Crystal	Method	Remark	Result
F diffusion in fcc Cu along the Σ3 (111) symmetric tilt grain boundary with tilt axis [1-10]	r2SCAN	this method missed its lab check	activation energy including any defect formation (along [1-10]) 1.08 eV; activation energy including any defect formation (along [11-2]) 1.08 eV; activation energy in the easiest direction minus the bulk's -0.02 eV; activation energy in the easiest direction minus the bulk's, plus the segregation energy -0.02 eV
Ga migration along the Σ5 (210)[001] symmetric tilt grain boundary in fcc Rh	r2SCAN	this method missed its lab check	activation energy including any defect formation (along [001]) 1.79 eV; activation energy including any defect formation (along [1-20]) 2.33 eV; activation energy in the easiest direction minus the bulk's -1.58 eV; activation energy in the easiest direction minus the bulk's, plus the segregation energy -2.04 eV
Al diffusion in bulk Ir	r2SCAN	this method missed its lab check	activation energy including any defect formation 4.11 eV